Calculated properties

Within r²SCAN, Ta4As3 (I-43d) is found to have a bulk modulus B_0 of 181 GPa. LiZrPtAl (F-43m) was studied in HSE06, where its calculated E_g equals 1.80 eV. CaMo2Al20 (Fd-3m) was studied in r²SCAN, where its mean atomic volume equals 16.6 Å^3/atom. Within r2SCAN+U, CuBe4O5 (Ama2) is found to have a bulk modulus B_0 of 216 GPa. Within r2SCAN+rVV10, SrHfS4 (P21) is found to have a net spin moment of 0.00 μB/atom. A (221)-oriented surface of LiMn2Zn (F-43m) was studied in r²SCAN, where its surface energy σ equals 1.28 J/m^2. Within r2SCAN+rVV10, As4Te4ICl3 (R3m) is found to have a net spin moment of 0.00 μB/atom. Ag2GaBO4 (P-1) was studied in r²SCAN, where its E_form equals -1.49 eV/atom. Zr8CoPd8Pb7Bi (R3m) (double counting: fixed, bands: r2scan, kelvin: 600) was studied in r2SCAN+DMFT at 600 K with a fixed double counting, paramagnetic, where its paramagnetic DMFT band gap equals 0.0 eV, its DMFT long-time local moment along one axis in the paramagnetic state, maximum over sites equals 1.00 Bohr magnetons and its largest DMFT instantaneous on-site magnetic moment (z component) equals 1.50 Bohr magnetons. VMoC (I41md) was studied in r²SCAN, where its crystal density equals 7.45 g/cm³, its formation energy with respect to competing phases equals 201 meV per atom, its cohesive energy equals 6.20 eV/atom and its Fermi-level density of states equals 0.65 per eV per atom. SrMnN2 (P-1) was studied in r²SCAN, where its largest atom-resolved magnetic moment equals 1.29 Bohr magnetons, its magnetic polarization J equals 0.00 T and its energy gain of the FM state over the most stable alternative spin configuration equals -168 meV per magnetic atom. Within r²SCAN, YMn4C4 (I4/m) is found to have a crystal density of 6.09 g/cm³, a formation energy with respect to competing phases of 76 meV per atom, a cohesive energy of 5.40 eV/atom and a Fermi-level density of states of 0.39 per eV per atom.